First-principles data

rev-vdW-DF2 predicts that GaAlS₃ (Pnma) has a m_e* of 0.56 m_e.
r2SCAN predicts that ZnCd₃Ge₄N₈ (P1) has a m_e* of 0.16 m_e.
r2SCAN predicts that Lu₃InS₂O₄ (P1) has a m_e* of 0.42 m_e.
r2SCAN+D3(BJ) predicts that AlGaTe₅ (I-4) has a m_e* of 0.44 m_e.
PBEsol predicts that Li₄Si₂Se₅S (Cm) (remark: doubtful) has a m_e* of 0.52 m_e.
r2SCAN+rVV10 gives CaZnPH (P6₃mc) a m_e* of 0.40 m_e.
HSE06 predicts that NaLiMgZrSe4 (P2/m) has a m_e* of 0.47 m_e.
LDA gives SrCaB₄C₄ (I422) a m_e* of 0.82 m_e.
MGGAC gives RbCdInI₄Br₂ (C2) a m_e* of 0.96 m_e.
PBEsol predicts that Sn₂GeSiO₈ (Imm2) has a m_e* of 0.24 m_e.
r2SCAN+D3(BJ) gives GaSF (Pnnm) a m_e* of 0.35 m_e.
LDA predicts that a 2D form of germanium(II) oxide (Imm2) (1L) has a m_e* of 0.69 m_e.
HSE12s gives Be2CuGaS4 (I-42m) a m_e* of 0.41 m_e.
PBEsol predicts that a sheet of CdI2-type SiS2 (P-3m1) (2 layers) has a m_e* of 0.26 m_e.
LDA predicts that a 2D form of CaCdI₄ (C2/m) (number of layers: 2) (remark: doubtful) has a m_e* of 0.34 m_e.
PBEsol predicts that Na₃Ba₃As₂Bi (P-62m) has a m_e* of 0.12 m_e.
r2SCAN+D3(BJ)-ATM gives Sc₂Zn₂O₅ (P-3m1) a m_e* of 0.48 m_e.
PBEsol gives MgAlGaSe₂Te₂ (C2) a m_e* of 0.32 m_e.
WC predicts that cesium tetrafluoroarsenate(III) (C2) has a m_e* of 1.69 m_e.
HSE06+D3(BJ) predicts that a 2D form of SbAt₃ (R-3) (1L) has a m_e* of 0.24 m_e.
HISS gives MgHg₂Zn₂Te₅ (Imm2) a m_e* of 0.10 m_e.
r2SCAN gives a 2D form of HfPt₃S₈ (C2/m) (1L) a m_e* of 0.32 m_e.
MS2 gives KCuSiC (P4mm) a m_e* of 0.40 m_e.
PBEsol predicts that YLuF₆ (Fm-3m) has a m_e* of 0.63 m_e.